When the reaction Mg-O + H2O → Mg-OH + H-O of one molecule with one Mg-O bond in vitreous CaMgSi2O6 (at one 1.97 Å bond picked as typical, with the attacked Mg bonded to 6 O, and the leaving O to 1 Si, 1 Mg and 1 Ca at angles of 101° and 129° to the bond, in the product) is calculated with r2SCAN+rVV10 (remark: a learned potential made the glass; other bonds change too; the attacked bond doesn't fully break), the Bader charge of the attacked Mg is 1.69 e, the Bader charge of the leaving O is -1.50 e, the Bader charge of the molecule's O is -1.44 e and the Bader charge of the transferred H is 0.65 e.

We ran r2SCAN+rVV10 on the reaction Zn(OiPr)* + F* → Zn vacancy + ZnF(OiPr)(g) at a top Zn atom (originally bonded to 4 F and 1 O) on fluorinated wurtzite ZnO (10-10) surface with an F coverage of 11.9 nm⁻² (surface unit cell of 1.34 nm²) (remark: not checked against measurements; the surface is metastable, as it has a lower form) and found that its desorption energy of the etch product is 3.32 eV.

When Al on Hf's site next to N on O's site in monoclinic HfO2 [P21/c] (charge +1, spin 1/2, on the O site with 3 Hf at a mean 2.08 Å, about C1 symmetry, nucleus: O with 3 Hf at 2.06 to 2.11 Å, 2.62 Å from the atom with the most spin) is calculated with r2SCAN on HSE06 geometries (remark: this charge is never the stable one), the quadrupole coupling eQVzz/h of ¹⁷O is 0.95 MHz and the net spin on the atom (in its Voronoi cell) is 0.017 electrons.

We ran DFT (PBEsol) on wurtzite AlN doped with 4.17% Sc on the cation sites (zero stress, one Al46Sc2N48 special quasirandom structure (SQS)) and found that its lattice constant a is 3.131 Å and its lattice constant c is 4.991 Å.

We ran rev-vdW-DF2 on the reaction OOH* → OH* + O* on W(110) (remark: the saddle is mainly another motion than the bond's breaking) and found that its O-O distance in the transition state (breaking bond) is 1.47 Å, its magnitude of the transition state's imaginary frequency (rigid slab) is 31 cm-1, its net Bader charge on the adsorbate in the transition state is -0.60 e and its zero-point correction to the forward barrier is 0.00 eV.

We ran PBE0-D3(BJ)//ωB97X-D3(BJ) on gaseous IrF2 (name: iridium difluoride) (remark: not checked against measurements) and found that its vertical ionization energy is 10.53 eV, its adiabatic ionization energy is 10.46 eV and its adiabatic electron affinity is 2.55 eV.

When a Zn atom (neighbours O at 1.86, 2.01, 2.03 and 2.12 Å; nearest metal Ga at 2.77 Å) in amorphous-phase InGaZnO4 (quenched structure 1, no defects) is calculated with r2SCAN ΔSCF (remark: not checked against measurements; a learned potential made the glass), the core-level Zn 2p binding-energy shift (relative to its element's mean in the defect-free film) is 0.63 eV.

We ran PBE0-D3(BJ)//ωB97X-D3(BJ) on the gas-phase ion-pair formation e⁻ + Sn(OtBu)2 → Sn(OtBu)⁺ + OtBu⁻ + e⁻ (remark: not checked against measurements) and found that its thermochemical threshold energy at 0 K is 8.00 eV.

We ran rev-vdW-DF2//r2SCAN+rVV10 on the reaction Ge (second layer) + Si (top layer) → Ge (top layer) + Si (second layer) (direct exchange between the top two layers; the two bonded atoms swap places directly, with no adatom or vacancy to help) on Cl-terminated Si(001)-(2×1) under −1.5% in-plane strain (surface cell area 2.29 nm²) (remark: not checked against measurements) and found that its activation barrier is 3.17 eV and its reverse barrier is 2.86 eV.

When an O atom (bonded to 4 Ga; to 3 Ga without the defect; 3.77 Å from the defect) at an O vacancy holding one H (charge -1; as H on metal; the missing O was bonded to 4 Ga; nearest metals Ga at 1.2 Å, Ga at 1.5 Å, Ga at 3.2 Å, Ga at 3.4 Å and Ga at 3.4 Å) in amorphous-phase Ga2O3 is calculated with HSE06 on r2SCAN geometries (remark: such values missed their lab check; a learned potential made the glass; metals trap two of the electrons, and in HSE06 such forms are almost never as stable as charge +1), the quadrupole coupling C_Q of ¹⁷O is 2.87 MHz.

We ran r2SCAN+rVV10 on the reaction Si-C + NH3 → Si-NH2 + H-C of one molecule with one Si-C bond in organosilicate glass (SiCOH) with 25% of its bridges as Si-CH2-Si (Si32C16O48H32 model) (product geometry after breaking one typical 1.85 Å bond that joined the target Si (neighbors: 2 O, 2 C) to the leaving C (neighbors: 2 H, 2 Si, angles to this bond 110°, 110° and 111°)) (remark: the glass is a bond-switching model) and found that its Bader charge of the attacked Si is 3.11 e, its Bader charge of the leaving C is -0.76 e, its Bader charge of the molecule's N is -1.60 e and its Bader charge of the transferred H is 0.07 e.

When the reaction O-H* + MoO2Cl2 → O-MoOCl2(OH)* on amorphous MoO3 surface bearing 4.1 OH groups per square nanometer, a model of the native oxide on Mo metal (A = 1.46 nm², P = 10 Pa) is calculated with transition-state theory on ωB97M-V//r2SCAN+rVV10 (remark: r2SCAN+rVV10 missed its lab check on sticking probabilities; an approximate top, which may be no true saddle; one patch of a glass that a learned potential made; with estimated vibrations), the log10 of the rate constant of the reaction from the adsorbed state in s⁻¹ (250 °C) is 6.3.

We ran DD-PBE0 on HSE06 geometries on Al on Si's site next to C on N's site in beta-Si3N4 [P63/m] (charge +1, spin 1/2, on the N site with 3 Si at a mean 1.73 Å, about C1 symmetry, nucleus: Si with 4 N at 1.67 to 1.96 Å, 2.86 Å from the atom with the most spin) and found that its net spin on the atom (in its Voronoi cell) is 0.018 electrons.

We ran transition-state theory on rev-vdW-DF2//r2SCAN+rVV10 (no better than guessing on published processes) on the initial uptake of trichloro(cyclopentadienyl)hafnium after the inhibitor aniline (100 Pa; a full layer wherever it stays) on bare Cu(111) versus amorphous SiO2 with 4.1 OH per nm² (precursor at 10 Pa) (remark: this method missed its lab check on sticking probabilities; first steps on ideal surfaces, not a film's selectivity; one patch of a glass that a learned potential made; the limits are for a further step that takes 1 s or no time; the slab has a lower form; this approach missed its lab check on selectivity; uptake on Cu(111) is rough; uptake on SiO2 may be too low) and found that its lower limit of log10 of the uptake rate on Cu(111) over that on SiO2 (150 °C) is -7.4, its lower limit of log10 of the uptake rate on Cu(111) over that on SiO2 (250 °C) is -8.1, its lower limit of log10 of the uptake rate on Cu(111) over that on SiO2 (350 °C) is -8.6, its upper limit of log10 of the uptake rate on Cu(111) over that on SiO2 (150 °C) is 2.1, its upper limit of log10 of the uptake rate on Cu(111) over that on SiO2 (250 °C) is 2.4 and its upper limit of log10 of the uptake rate on Cu(111) over that on SiO2 (350 °C) is 2.3.

When the band of the Si-C stretch of CH2 bonded to C and Si (mixed with the skeletal bend at Si bonded to C, two Cl and O; one mode per cell) at the reacting site after the step O-H* + Si(nPr)Cl3 → O-Si(nPr)Cl2* + HCl on amorphous SiO2 with 4.1 OH per nm² (1.5 nm² cell) is calculated with DFT (PBEsol) (remark: such values missed their lab check in r2SCAN+rVV10; one small patch, and a learned potential made the glass; the product may have lower forms), the harmonic wavenumber is 760 cm-1.

We ran PBEsol ΔSCF on r2SCAN+rVV10 geometries on a surface Co atom (bonded to 7 Si, and to I of the adsorbate; 0.5 Å below the adsorbate-free surface's top heavy atom; one of 2 alike) beside reacted SiH2I2 (split into SiH2 (on Co and Si) and 2 × I (on Co and Si)) on adsorbate-free CoSi2(111) cut to expose an intact Si-Co-Si sandwich layer (surface coverage 0.91 nm⁻²) (remark: its lab check passed, but had no case like this; other products may be lower) and found that its core-level Co 2p3/2 binding-energy shift (relative to the substrate's own line) is -0.17 eV.

When normal In-O bond near the interface of a-HfO2 on a-In3GaZn2O8 (2.3 Å into the amorphous In3GaZn2O8 from interface 1, total charge 0, reaction: In-O + H2 → In-H + H-O) is calculated with r2SCAN + transition-state theory with a kT/h prefactor (remark: one path at one site in one model; the bonds that change differ from those named; not checked against measurements), the log10 of the zero-point-corrected forward rate per second (at 125 °C) is -0.4, the log10 of the zero-point-corrected forward rate per second (at 400 °C) is 5.3, the log10 of the zero-point-corrected reverse rate per second (at 125 °C) is 9.4 and the log10 of the zero-point-corrected reverse rate per second (at 400 °C) is 11.1.

We ran r2SCAN+rVV10 with PBEsol's Born charges and ε∞ on MgO in the rock-salt structure with Be occupying 1 of the 16 Mg sites in the cell ((111) film at -2% biaxial strain, space group Cm, pseudocubic axes a ≤ b ≤ c, single domain at 0 K and fixed strain) (remark: this method missed its lab check; r2SCAN+rVV10 misses the rise in permittivity seen in real (Be,Mg)O films) and found that its lowest principal static permittivity is 8.90, its middle principal static permittivity is 9.07 and its highest principal static permittivity is 9.89.

We ran PBE0-D3(BJ) on the gas-phase reaction SiF3(OEt) → SiF2(OEt) + F and found that its bond dissociation enthalpy at 298 K is 656.3 kJ/mol and its reaction entropy at 298 K and 1 bar is 154 J/(mol K).

We ran DFT (r2SCAN) on tellurium-doped InAs (F-43m) with a dopant concentration of 2.8×10²⁰ atoms/cm³ (1.56% of the arsenic replaced) (neutral dopants in a periodic supercell, undoped r2SCAN+rVV10 lattice parameters) (remark: the same calculation in HSE06 missed its lab check) and found that its change from spin-orbit coupling in the optical effective mass (undoped host with as many electrons in rigid bands) is 0.0 %.

We ran r2SCAN + T-matrix and Boltzmann transport on the point defect Ge_As in zinc-blende AsGa [F-43m, cubic] (-1 charge state, 1 × 10²⁰ defects per cm³, at 300 K within the relaxation time approximation, excluding scattering by free carriers) (remark: this method missed its lab check on dopants that give free carriers; the defect's scattering is probably a little low; the change in the bonds probably reaches beyond the atoms calculated) and found that its phonon frequency (below which 50% of the heat is carried) is 1.7 THz and its phonon mean free path (below which 50% of the heat is carried) is 200 nm.

When HBr adsorbed on Mo(110), with half a layer of O in threefold hollows (2×1) (coverage 0.89 per nm², reacted: split into Br (on Mo) and H (on Mo), 1 Br-H bond opened) is calculated with vdW-DF2, the shortest bond from adsorbate Br to surface Mo is 2.75 Å.

We ran rev-vdW-DF2 on gaseous WC4F6O4 in the saturated vapor over solid W2(O2CCF3)4 (molecules joined by long bonds, space group P-1, 1 formula unit per primitive cell, hypothetical packing copied from the Mo analogue) (remark: this method missed its lab check on differences between like compounds; melting and decomposition are ignored; this method overstates metal-organics' vapor pressures, on average over tenfold; a very soft mode may overstate the entropy and pressure; this functional's sublimation energies depend on the pseudopotentials) and found that its mole fraction (at the temperature where the vapor pressure is 1 Torr) is 2.4e-48.

We ran ωB97M-V//ωB97X-D3(BJ) on gaseous NiCl2(py) (name: dichloro(pyridine)nickel) (remark: not checked against measurements; a ground state's spin is unsure; spin-contaminated) and found that its adiabatic ionization energy is 9.51 eV.

We ran r2SCAN on HSE06 geometries on the point defect V_Si in sinoite (N2OSi2) (charge -1, spin 1/2, about C1 symmetry, nucleus: O with 2 Si at 1.63 Å, 2.59 Å from the atom with the most spin) (remark: this charge is never the stable one) and found that its quadrupole coupling eQVzz/h of ¹⁷O is -4.96 MHz and its net spin on the atom (in its Voronoi cell) is 0.051 electrons.

When the point defect Au_Al in alpha-Al2O3 (ground-state structure at each charge state q) is calculated with hybrid DFT (HSE06) (remark: not checked against measurements), the relaxation volume (charge -2, Fermi level at the valence band top) is 16.6 Å³, the relaxation volume (charge -2, Fermi level at the conduction band bottom) is 0.2 Å³, the slope of the formation energy with tensile biaxial strain in the (001) plane (charge -2, Fermi level at the valence band top) is -655 meV/% and the slope of the formation energy with tensile strain under uniaxial stress along [100] (charge -2, Fermi level at the valence band top) is -229 meV/%.

We ran r2SCAN+rVV10 on AlCl3 adsorbed on Co(0001), with a full layer of H in fcc hollows (coverage 1.19 per nm², intact) and found that its net Bader charge on the adsorbate is -0.02 e, its work function change on adsorption is 1.16 eV and its magnitude of the adsorbate's Hirshfeld spin moment is 0.05 μB.

When Ca-Hf co-doped wurtzite AlN with 8.33% Ca and 8.33% Hf on the cation sites ((0001) thin film under +3% biaxial strain, one quasirandom Al40Ca4Hf4N48 supercell) is calculated with r2SCAN+rVV10 (remark: this method missed its lab check), the electromechanical coupling kt² is 21.5 %.

We ran hybrid DFT (HSE06) on O_C-V_C in cubic C [Fd-3m, cubic] (q = -1, S = 3/2, approximate Cs symmetry) (remark: such values missed their lab check; the ground state is unsure; not corrected for spin contamination) and found that its zero-field splitting D (spin-spin part only) is -1298 MHz and its size of the zero-field splitting E (spin-spin part only) is 246 MHz.

We ran rev-vdW-DF2 on pyrrole adsorbed on bare β-Mo2N(001) (molecular adsorption, coverage 0.69 nm⁻²) (remark: the surface is metastable, as it has a lower form) and found that its shortest bond from adsorbate C to surface Mo is 2.25 Å.

We ran r2SCAN-D4//ωB97X-D3(BJ) on the gas-phase dissociation Mo(PF3)4 → Mo(PF3)3 + PF3 (remark: not checked against measurements) and found that its bond dissociation energy at 0 K is 1.56 eV.

When gaseous Fe(hfac)2 (hfac: hexafluoroacetylacetonato) is calculated with ωB97M-V//PBE0-D3(BJ), the energy of the triplet relative to the quintet is 58.3 kJ/mol.